formula, space group, case, theory, γ_surf [J m-2]
triclinic Lu11Y12HfO26(O2)11, P1, (10-1) surface, r2SCAN, 1.23